tetragonal Nb4Co5As5 [I-4, No. 82] was studied in r2SCAN meta-GGA, where its C16 equals -2.0 GPa.
Within r2SCAN meta-GGA, orthorhombic Sc2Ge3 [Immm, No. 71] (remark: has imaginary modes) is found to have a frequency of the most unstable phonon mode of -42 1/cm and a largest phonon frequency in the Brillouin zone of 276 1/cm.